Computed values

Pb3HfZr2S9 (P3m1) was studied in LDA (remark: doubtful: it includes the strain energy of another functional's geometry), where its formation energy per atom equals -1.2 eV per atom.